Simulation summary

## BeZnSn2As4 (space group I-4)
r2SCAN meta-GGA results
ρ: 5.35 g cm⁻³
energy above the lowest-energy combination of other phases: 5 meV/atom